crystal  method  calculated smallest direct gap [eV]
hexagonal sodium phosphide  HSE03  0.864